CHOH on the (321) surface of molybdenum precovered with 1.2 C6H6 species per nm², surface cell area 1.67 nm² by r²SCAN+rVV10//rev-vdW-DF2 (remark: the same calculation in rev-vdW-DF2 missed its lab check on clean surfaces) -> formation energy (against CH4(g), H2O(g) and H2(g)) 1.04 eV